DFT results

| Formula | Symmetry | System | measured | Method | Work function [eV] |
|---|---|---|---|---|---|
| Fe2Pt3Al | Cmmm | (132) surface | - | r2SCAN | 4.92 |
| ZrSc2N3 (103) | Immm | - | - | r2SCAN | 2.10 |
| L12 Zn3Nb (110) | Pm-3m | - | - | r²SCAN+rVV10 | 4.21 |
| fcc La (111) | Fm-3m | - | La (phase not stated): work function = 3.3 eV (thermionic) | r²SCAN+rVV10 | 3.36 |